Calculated properties

Ba2CaS3 in Immm | r2SCAN+rVV10 shifted to the HSE06 gap | direct absorption edge (α = 1 μm⁻¹) 3.32 eV | calculated absorption onset relative to the band gap 0.22 eV | direct absorption edge (α = 10 μm⁻¹) 3.73 eV | direct absorption coefficient at 589 nm 0.00 per μm | theoretical maximum power conversion efficiency of a 0.5 μm thick solar cell from direct absorption 2.0 %
caesium pertechnetate (CsTcO₄) in Pnma | r2SCAN shifted to the HSE06 gap | direct absorption edge (α = 1 μm⁻¹) 5.13 eV | calculated absorption onset relative to the band gap 0.04 eV | direct absorption edge (α = 10 μm⁻¹) 5.21 eV | direct absorption coefficient at 589 nm 0.00 per μm | theoretical maximum power conversion efficiency of a 0.5 μm thick solar cell from direct absorption 0.0 %
C₁₀H₁₀CuN₄O₆ in P2₁/c | r2SCAN+rVV10 shifted to the HSE06 gap | direct absorption edge (α = 1 μm⁻¹) 4.08 eV | calculated absorption onset relative to the band gap 0.33 eV | direct absorption edge (α = 10 μm⁻¹) 5.20 eV | direct absorption coefficient at 589 nm 0.00 per μm | theoretical maximum power conversion efficiency of a 0.5 μm thick solar cell from direct absorption 0.1 %
K₆Si₂OS₆ in P2₁/c | r2SCAN+rVV10 shifted to the HSE06 gap | direct absorption edge (α = 1 μm⁻¹) 4.68 eV | calculated absorption onset relative to the band gap 0.23 eV | direct absorption edge (α = 10 μm⁻¹) 5.30 eV | direct absorption coefficient at 589 nm 0.00 per μm | theoretical maximum power conversion efficiency of a 0.5 μm thick solar cell from direct absorption 0.0 %